Computed values

Within r²SCAN, a neutral C-on-Au antisite in Ta4AuC2P [P-6m2] (32-atom cell) (remark: doubtful: the result may have an error that comes from the set-up or the analysis) is found to have a mean outward shift of the defect site's first shell of neighbours of -0.043 Å.
Within r²SCAN, a neutral Mo-on-Ta antisite in TaW4Mo3 [Pmmm] (32-atom cell) is found to have a mean outward shift of the defect site's first shell of neighbours of -0.021 Å and a largest shift of a host atom of 0.021 Å.
Within r²SCAN, a neutral Sc vacancy (V(Sc)) in Ti₃ScAs₂ [I4mm] (30-atom simulation cell) is found to have a mean outward shift of the defect site's first shell of neighbours of -0.033 Å and a largest shift of a host atom of 0.051 Å.
Within r²SCAN, a neutral Ge vacancy (V(Ge)) (next to 3 Ge and 1 Si) in SnGe₅Si₈ [Cm] (42-atom simulation cell) (remark: doubtful: a label or description may not fit the structure that was computed) is found to have a mean outward shift of the defect site's first shell of neighbours of -0.578 Å.
Within r²SCAN, a neutral Ta vacancy (site 1 of 2) in Ta3WTi2C6 [P-1] (24-atom cell) is found to have a mean outward shift of the defect site's first shell of neighbours of 0.055 Å and a largest shift of a host atom of 0.155 Å.
A neutral Mg vacancy (V(Mg)) (11-fold site) in In₂Mg₄N [I4₁/amd] (28-atom simulation cell) was studied in r²SCAN, where its mean outward shift of the defect site's first shell of neighbours equals 0.159 Å and its largest shift of a host atom equals 0.159 Å.
Within r²SCAN, a neutral N vacancy (V(N)) (4-fold site) in Sr₃Li₄Ge₂N₆ [C2/m] (45-atom simulation cell) is found to have a mean outward shift of the defect site's first shell of neighbours of 0.100 Å and a largest shift of a host atom of 0.274 Å.
Within r²SCAN, a neutral Ti vacancy (V(Ti)) (site 1 of 2) in GaTi₆Si [P-6m2] (24-atom simulation cell) is found to have a mean outward shift of the defect site's first shell of neighbours of -0.058 Å and a largest shift of a host atom of 0.234 Å.
Within r²SCAN, a neutral Hf vacancy (V(Hf)) (site 1 of 2) in Nb₂Hf₄C₃N₃ [P2/m] (24-atom simulation cell) is found to have a mean outward shift of the defect site's first shell of neighbours of 0.094 Å and a largest shift of a host atom of 0.120 Å.
Within r²SCAN, a neutral Ni vacancy (next to 4 Fe, 2 Ni, 2 Pd and 4 Pt) in Fe3Pt4PdNi4 [Pm] (24-atom cell) is found to have a mean outward shift of the defect site's first shell of neighbours of -0.014 Å and a largest shift of a host atom of 0.073 Å.
A neutral Rh vacancy (V(Rh)) (site 3 of 3) in Ga₃Rh₂Ru [P-3m1] (36-atom simulation cell) was studied in r²SCAN, where its mean outward shift of the defect site's first shell of neighbours equals -0.079 Å and its largest shift of a host atom equals 0.088 Å.
A neutral Sb-on-Al antisite (next to 4 Sb) in Ga2Al4AsSb5 [C2] (36-atom cell) was studied in r²SCAN, where its mean outward shift of the defect site's first shell of neighbours equals 0.248 Å and its largest shift of a host atom equals 0.258 Å.
A neutral Fr vacancy (V(Fr)) in NbFrOBr₄ [C2] (35-atom simulation cell) was studied in r²SCAN, where its mean outward shift of the defect site's first shell of neighbours equals -0.059 Å and its largest shift of a host atom equals 0.688 Å.
A neutral P vacancy (V(P)) (site 1 of 3) in Ni₃CuSr₂P₄ [P-4m2] (30-atom simulation cell) was studied in r²SCAN, where its mean outward shift of the defect site's first shell of neighbours equals 0.120 Å and its largest shift of a host atom equals 0.126 Å.
A neutral O vacancy (V(O)) in Pt₃Nb₅O [P6₃/mcm] (36-atom simulation cell) was studied in r²SCAN, where its mean outward shift of the defect site's first shell of neighbours equals 0.013 Å and its largest shift of a host atom equals 0.081 Å.
Within r²SCAN+D3(BJ), a neutral Hf-on-Te antisite (Hf(Te)) (site 2 of 3) in ordered HfS₀.₅Te₁.₅ [C2/m] (36-atom simulation cell) is found to have a mean outward shift of the defect site's first shell of neighbours of 0.035 Å and a largest shift of a host atom of 0.351 Å.
Within r²SCAN+rVV10, a neutral W vacancy (V(W)) (site 1 of 4) in W₄TaS₉Te [R3m] (45-atom simulation cell) is found to have a mean outward shift of the defect site's first shell of neighbours of 0.041 Å and a largest shift of a host atom of 0.340 Å.
Within r²SCAN+rVV10, a neutral W vacancy (V(W)) (site 3 of 3) in W₃NbSe₆Te₂ [Pm] (24-atom simulation cell) is found to have a mean outward shift of the defect site's first shell of neighbours of 0.004 Å and a largest shift of a host atom of 0.365 Å.
Within r²SCAN, a neutral Zn vacancy (V(Zn)) (site 2 of 2) in ZnCd₂S₃ [Cm] (36-atom simulation cell) is found to have a mean outward shift of the defect site's first shell of neighbours of 0.083 Å and a largest shift of a host atom of 0.171 Å.
Within r²SCAN, a neutral Ge vacancy (V(Ge)) (site 1 of 3) in Ni₃CuY₂Ge₄ [P-4m2] (30-atom simulation cell) is found to have a mean outward shift of the defect site's first shell of neighbours of -0.097 Å and a largest shift of a host atom of 0.097 Å.
Within r²SCAN, a neutral Al-on-P antisite (Al(P)) (site 3 of 4) in AlIn₅P₆ [Pmm2] (24-atom simulation cell) is found to have a mean outward shift of the defect site's first shell of neighbours of 0.093 Å and a largest shift of a host atom of 0.125 Å.
Within r²SCAN, a neutral Sn vacancy (V(Sn)) (site 3 of 4) in ordered Sn₀.₄Si₀.₁Ge₀.₅ [Cm] (30-atom simulation cell) is found to have a mean outward shift of the defect site's first shell of neighbours of -0.442 Å and a largest shift of a host atom of 0.565 Å.
Within r²SCAN, a neutral Pt vacancy (V(Pt)) in Pt₄LaCa [F-43m] (24-atom simulation cell) is found to have a mean outward shift of the defect site's first shell of neighbours of -0.023 Å and a largest shift of a host atom of 0.054 Å.
Within r²SCAN, a neutral Mg-on-Sc antisite (Mg(Sc)) in HfSc₂Mg [P4/mmm] (48-atom simulation cell) is found to have a mean outward shift of the defect site's first shell of neighbours of 0.013 Å and a largest shift of a host atom of 0.071 Å.